| Compound | Space group | Theory | Result |
|---|---|---|---|
| CoAuGe2 | R-3m | r2SCAN meta-GGA | field gradient Vzz (Au) -27.8 ×10²¹ V/m²; field gradient's asymmetry (Au) 0.00 |
| La3Mg3Ir2Pd | P-62m | r2SCAN meta-GGA | field gradient Vzz (Ir) 17.1 ×10²¹ V/m²; field gradient's asymmetry (Ir) 0.00; quadrupole coupling size (Ir) 337 MHz; highest NQR line (Ir) 169 MHz |